Simulation summary

The (331) surface of TiV3 (Fm-3m) was studied in DFT (r2SCAN), where its γ_surf equals 2.26 J/m².
pyrochlore Er₂Hf₂O₇ was studied in hybrid DFT (HSE06) (remark: 4f levels left out), where its computed Eg (direct) equals 4.44 eV.
ScAlO₃ perovskite was studied in DFT (r2SCAN), where its κL along the highest-κ direction at 300 K (r2SCAN, BTE) equals 12.66 W m-1 K-1.
BaLa₂ZnO₅ (barium lanthanum zinc oxide) (I4/mcm) (temperature: 300, mass of: Ba, mass: 40.0) was studied in Boltzmann equation in the hybrid HSE06, with Ba's mass set to 40, where its relative coherence contribution to the lattice thermal conductivity at 300 K (BTE, HSE06, mass of one element modified) equals 23.38 %, its proportion of heat-carrying phonon scattering due to 4-phonon interactions at 300 K (Peierls-Boltzmann equation, HSE06 hybrid functional, one element assigned a different mass) equals 13.6 %, its phonon mean free path at 50% cumulative lattice thermal conductivity at 300 K (BTE, HSE06, one element's mass changed) equals 12.3 nm, its a-axis lattice thermal conductivity at 300 K (BTE, HSE06, atomic mass of one element modified) equals 2.18 W m-1 K-1, its lattice thermal conductivity along the b axis at 300 K from the Boltzmann transport equation in HSE06 with the atomic mass of one element changed equals 2.18 W m-1 K-1 and its c-axis κL at 300 K (HSE06, phonon BTE, one element's mass modified) equals 2.39 W m-1 K-1.